Computed values

r2SCAN meta-GGA predicts that Ru3TiB2 (space group Amm2) (no spin) has a formation enthalpy of -0.5 eV per atom. r2SCAN meta-GGA predicts that WBa2O3N (space group Immm) has a maximum magnetic moment on an individual atom of 0.31 μB, a saturation magnetic polarisation J_s of 0.00 T, an absolute spin polarisation at the Fermi level of 0.00 % and an energy gain of the FM state over the most stable alternative spin configuration of -7 meV per magnetic atom. r2SCAN meta-GGA gives Al2NbTi2 (space group Pnma) a crystallographic density D_x of 4.89 g cm⁻³, an energy above the lowest-energy combination of other phases of 26 meV/atom, a cohesive energy per atom of 4.97 eV per atom and a total DOS at the Fermi energy of 0.45 per eV per atom. r²SCAN+rVV10 gives Zn3O2S (space group P6_1) a computed lowest direct bandgap of 1.28 eV.